Crystal & Space group & Case & Method & Remark & Result \\
\hline
(101)-oriented IrO$_{2}$ surface & P4$_{2}$/mnm & thickness t = 12.9 Å & LDA & - & density of states N(E) averaged over approximately E$_{F}$ ± 0.2 eV 0.555 states/eV per atom \\
WRh3 & P63/mmc & Co substituting for Rh, 1 in 18 & GGA-PBEsol & doubtful & net spin magnetisation per cell 0.342 μ_B; largest single-site spin moment (m$_{max}$) 0.249 μ_B \\
(100)-oriented RhCuSe$_{4}$ surface & P2/m & thickness t = 14.4 Å & GGA-PBEsol & - & calculated band gap E$_{g}$ 0.0 eV \\
V2Mo13 & P-1 & (010) surface, 12.7 Å film & r²SCAN+SOC & - & electron work function 4.0 eV \\
TaSi$_{3}$C$_{4}$ & P3m1 & - & GGA-PBEsol & - & lattice constant a 3.146 angstrom; unit-cell parameter c 10.55 angstrom \\
Sr2TeBr2 & R-3m & sheet, 2 layers & HSEsol+SOC & - & ionisation energy 6.2 eV \\
U2Ir2Sn & P4/mbm & (100) surface, 11.4 Å film & r²SCAN & doubtful & electron work function 3.2 eV \\
PdAu$_{2}$Ag$_{5}$ & Pbam & neutral antisite Au on the Pd sublattice, pure-element reservoirs, 32-atom supercell & PET-MAD-S 1.6 (machine-learned potential) & - & formation enthalpy 0.2 eV \\
Ba2GeSe4 & P21/m & Pb substituting for Ge, 1 in 4 & GGA-PBEsol & - & substitutional energy 1.3 eV \\
Ca3N & P63/mcm & - & r²SCAN+D3(BJ)-ATM & - & density of states N(E) averaged over approximately E$_{F}$ ± 0.4 eV 0.482 states/eV per atom \\
(110)-oriented MoRu$_{3}$Al$_{2}$ surface & P4/mmm & thickness t = 8.4 Å & r²SCAN & - & electron work function 4.8 eV \\
wurtz-kesterite Cu$_{2}$ZnSiS$_{4}$ & - & Ga-on-Si substitution, substituted fraction x = 1/4 & optPBE-vdW & doubtful: it includes the strain energy of another functional's geometry & substitutional energy 0.2 eV \\
(100)-oriented BiAlO$_{3}$ surface & Pnma & thickness t = 5.4 Å & r²SCAN & - & ionisation energy 5.4 eV \\
(010)-oriented Sc$_{2}$BiSbO$_{8}$ surface & Cmmm & thickness t = 3.5 Å & HISS & doubtful: it includes the strain energy of another functional's geometry & E$_{surf}$ 1.1 J/m2 \\
LuLi$_{4}$Ag & P6/mmm & - & AM05 & - & density of states N(E) averaged over approximately E$_{F}$ ± 0.4 eV 0.613 states/eV per atom \\
ZrNiSi & Imm2 & - & PET-OMat-S (machine-learned potential) & without LO-TO splitting & highest Γ-point phonon frequency 396 1/cm \\
(100)-oriented BeCdSe$_{2}$ surface & Pmn2$_{1}$ & thickness t = 11.7 Å & HISS & - & CBM depth below vacuum 3.3 eV \\
AuAg5 & P-62m & (10-10) surface, 12.9 Å film & PET-OMat-S (machine-learned potential) & - & E$_{surf}$ 0.8 J/m2 \\
Mo3Sb7 & Im-3m & W substituting for Mo, 8.33% W & r²SCAN & - & lattice constant a 9.620 angstrom; average distance from the dopant site to its 9 nearest neighbors 2.848 angstrom; change in cell volume per atom -0.004 % \\
YB & R-3m & Ga-on-B substitution, substituted fraction x = 1/14 & HSE & - & density of states N(E) averaged over approximately E$_{F}$ ± 0.4 eV 0.572 states/eV per atom \\
La$_{2}$PbO$_{5}$ & Pbam & - & GGA-PBEsol & doubtful & mean electronic dielectric constant ε$_{∞}$ 6.333; directionally averaged long-wavelength refractive index 2.517 \\
HfMoSi & P-62m & - & BLYP & - & density of states N(E) averaged over approximately E$_{F}$ ± 0.4 eV 0.868 states/eV per atom \\
(101)-oriented Sr$_{2}$Cu surface & I4/mcm & thickness t = 7.7 Å & rev-vdW-DF2 & - & density of states N(E) averaged over approximately E$_{F}$ ± 0.2 eV 0.687 states/eV per atom \\
Eu$_{4}$Zn$_{7}$CuGa$_{8}$ & I-42m & - & GGA-PBEsol & not the ground state & volume per atom 18 Å³/atom \\
(11-20)-oriented CaScCu$_{2}$Ge$_{2}$ surface & P-3m1 & thickness t = 4.2 Å & MACE-MPA-0 (machine-learned potential) & - & E$_{surf}$ 1.1 J/m2 \\
Pd$_{5}$Au$_{2}$Cu & I4/mmm & Pt-on-Au substitution, 12.5% Pt doping & OFR2 & - & density of states N(E) averaged over approximately E$_{F}$ ± 0.4 eV 1.141 states/eV per atom \\
(110)-oriented HfCu$_{2}$In surface & Fm-3m & thickness t = 6.7 Å & BEEF-vdW & - & electron work function 4.7 eV \\
Cd$_{4}$Zn$_{4}$S$_{7}$Te & Pm & Al-on-Zn substitution (site 1 of 4), substituted fraction x = 1/8 & PET-OMAD-S (machine-learned potential) & - & substitutional energy -0.2 eV \\
Cu5GaAl2 & I4/mmm & (100) surface, 6.3 Å film & GGA-PBEsol & - & electron work function 4.7 eV \\
ordered InP$_{0.5}$As$_{0.5}$ & Cm & neutral In-site vacancy (site 2 of 8), pure-element reservoirs, 32-atom supercell & GGA-PBEsol & - & formation enthalpy 3.9 eV \\
Ti$_{6}$Ga$_{2}$N & P4/mmm & - & r²SCAN & - & lattice constant a 4.076 angstrom; unit-cell parameter c 8.009 angstrom \\
(110)-oriented Nb$_{5}$Cr$_{4}$Fe surface & P4/mmm & thickness t = 8.6 Å & HSE03 & - & electron work function 4.4 eV \\